- interstitial O at the WSi₂(110)/TaN(0001) coincidence interface (tetragonal WSi₂, Ta-terminated WC-type TaN), one solute atom per 0.71 nm², matched at 4:9 surface cells, rotated by 0.2°, TaN strained by 3.1% and 2.3%: RPBE (remark: not checked against measurements; an idealized interface, with no sites tried inside the TaN) energy of the solute at its most stable segregation site minus that at an interstitial site in bulk WSi₂ -4.01 eV